Calculated properties

crystal, case, functional, remark, result
C at the Σ5 (210)[001] symmetric tilt grain boundary in bcc Mo, one solute atom per 0.89 nm², r²SCAN, not checked against measurements, "free-surface segregation energy, ΔE_seg^FS, relative to interstitial solute in bulk Mo, for the lowest-energy site on either fracture surface (negative = segregation favored) -2.52 eV"
"interfacial C in the Mo(110)/N-TaN(0001) coincidence interface (N-terminated TaN, WC structure type)", "interfacial solute density of one atom per 1.05 nm², 15:14 surface cells in coincidence at 0.4°, TaN side strained by 1.4% and -0.7%", r²SCAN, "not checked against measurements; an idealized interface, with no sites tried inside the TaN; the fracture surfaces are metastable", interstitial-solute segregation energy to the Mo fracture surface from bulk molybdenum (negative for favorable segregation) -1.99 eV
interfacial H in the Mo(110)/Si3N4(0001) coincidence interface (beta polymorph of Si3N4), "interfacial solute density of one atom per 1.05 nm², 15:2 surface cells in coincidence at 19.5°, Si3N4 side strained by 3.6% and 1.5%", r²SCAN, "not checked against measurements; an idealized interface, with no sites tried inside the Si3N4; the fracture surfaces are metastable; may not be fully relaxed", interstitial-solute segregation energy to the Mo fracture surface from bulk molybdenum (negative for favorable segregation) -1.39 eV
"B at the Mo/SiO2 coincidence phase boundary, (110) plane of Mo against the O-terminated (0001) plane of α-quartz SiO2", "interfacial solute density of one atom per 1.19 nm², 17:6 surface cells in coincidence at 4.7°, SiO2 side strained by -0.9% and -4.3%", r²SCAN, "not checked against measurements; an idealized interface, with no sites tried inside the SiO2; the partner has distorted; the conductor would break within itself first; the fracture surfaces are metastable; the bare oxygen-rich face may have a lower form", interstitial-solute segregation energy to the Mo fracture surface from bulk molybdenum (negative for favorable segregation) -2.69 eV
oxygen at the coincidence-lattice interface between the (001) faces of Mo and TiN, "interfacial solute density of one atom per 0.79 nm², 8:9 surface cells in coincidence at 45°, TiN side strained by -0.7% and -0.7%", r²SCAN, "not checked against measurements; an idealized interface, with no sites tried inside the TiN", interstitial-solute segregation energy to the Mo fracture surface from bulk molybdenum (negative for favorable segregation) -4.18 eV
H at the coincidence interface of Mo(110) with Ti(0001), "one solute atom per 1.05 nm², matched at 15:14 surface cells, rotated by 0.4°, Ti strained by 1.4% and -0.6%", r²SCAN, "not checked against measurements; an idealized interface, with no sites tried inside the Ti; the partner has distorted; the host has moments that may be an artifact", interstitial-solute segregation energy to the Mo fracture surface from bulk molybdenum (negative for favorable segregation) -1.39 eV
B at the Mo(110)/Ru(0001) coincidence interface, "1 solute per 1.05 nm², 15:16 surface unit cell match, twist angle 24.7°, Ru strain 3% and 0.9%", r²SCAN, "not checked against measurements; an idealized interface, with no sites tried inside the Ru", interstitial-solute segregation energy to the Mo fracture surface from bulk molybdenum (negative for favorable segregation) -1.73 eV
N segregated to the coincidence interface between Mo(110) and body-centered cubic Ta(110), "1 solute per 0.63 nm², 9:8 surface unit cell match, twist angle 19.5°, Ta strain 1.1% and 1.1%", r²SCAN, "not checked against measurements; an idealized interface, with no sites tried inside the Ta; an atom of the conductor has entered the other material", interstitial-solute segregation energy to the Mo fracture surface from bulk molybdenum (negative for favorable segregation) -2.48 eV